Calculated properties

C-doped Cu Σ5 (310)[001] symmetric tilt grain boundary (fcc), A = 0.81 nm² per solute by RPBE (remark: the same calculation in r2SCAN missed its lab check) => E_seg,min (from a bulk Cu interstitial site, negative if bound) -0.72 eV